Calculated properties

V_O defect in the interface region of a-HfO₂ on a-InGa₃Zn₂O₈ (3.0 Å into the amorphous HfO2 from interface 2, at a site bonded to 3 Hf) was studied in HSE06 hybrid DFT (remark: one site in one model; one charge is only metastable; this method missed its lab check), where its (+1/0) charge transition level above the VBM of amorphous InGa₃Zn₂O₈ equals 3.75 eV, its separation between the amorphous InGa₃Zn₂O₈ conduction-band edge and the +1/0 trap level, E_C − E_t equals -0.89 eV, its (+1/0) charge transition level above the VBM of amorphous HfO₂ equals 3.66 eV and its separation between the amorphous HfO₂ conduction-band edge and the +1/0 trap level, E_C − E_t equals 1.89 eV.
O vacancy with 2 added H atoms near the amorphous Al₂O₃/amorphous InGa₃Zn₂O₈ interface (2.6 Å into the amorphous InGa3Zn2O8 from interface 1) was studied in HISS (remark: one site in one model; a metastable level in HSE06; the passivant doesn't stay bonded at the defect; includes a wider rearrangement of the stack; an unsure charge correction; its depth differs with its charge; the same calculation in HSE06 missed its lab check), where its (+3/+2) charge transition level above the VBM of amorphous InGa₃Zn₂O₈ equals 1.68 eV.